DFT results

orthorhombic Rh5CoAl6 (Cmmm) was studied in DFT-PBE, where its V/N equals 13.2 A^3/atom.
orthorhombic SnGeO4 (Cmmm) ([001] axis strained uniaxially by +3%) was studied in rigid-ion Morse (force field), where its strain energy per atom equals 10.34 meV per atom and its stress along the uniaxial loading direction (positive for tension) equals 10.20 GPa.
In experiments on ZnS (P63mc), the band gap is 3.85 eV (4H). Within GW (G0W0@PBE), 4H-ZnS (P63mc) is found to have a computed smallest direct gap of 3.124 eV.
Within DFT-PBEsol, Au2AlSn (P-6m2) (-1.5% uniaxial strain along [0001]) is found to have a V/N of 20.2 A^3/atom.
orthorhombic Cu2MnO4 (Imma) was studied in PBE+U, where its largest local spin magnetic moment μ_spin equals 4.000 μ_B.
Within PET-OMat-S (machine-learned potential), monoclinic Ru3Ir2Co (C2/m) (remark: without LO-TO splitting) is found to have a top zone-centre optical mode of 224 cm⁻¹.
trigonal AuScAsCl (P3m1) was studied in rev-vdW-DF2 (remark: doubtful), where its mean carrier speed at the Fermi energy equals 1.791 10⁵ m/s.
orthorhombic TiNbSi4 (Amm2) was studied in PET-OMat-S (machine-learned potential), where its frequency of the lowest Γ-point optical mode (negative values denote imaginary frequencies) equals 147.7 cm⁻¹.
tetragonal Sr2HfNbO6 (P4/mmm) (at 6 GPa) was studied in DFT-PBEsol, where its density of states N(E) averaged over approximately EF ± 0.2 eV equals 0.202 states/eV per atom.
orthorhombic Hf3ZrO8 (Amm2) (+1.6% equibiaxial strain in (100), other strain components zero) was studied in DFT-PBEsol, where its strain energy per atom equals 6.553 meV per atom and its mean in-plane stress (negative in compression) equals 6.146 GPa.
Within DFT (LDA), beta-quartz germanium oxide (remark: doubtful: it includes the strain energy of another functional's geometry) is found to have a total-energy difference E − E_P63/mmc of -74.11 meV per atom.
Within DFT (LDA), tetragonal Ba2TaIrO6 (P4/mmm) (+3% equibiaxial strain in (001)) is found to have a V/N of 13.6 A^3/atom.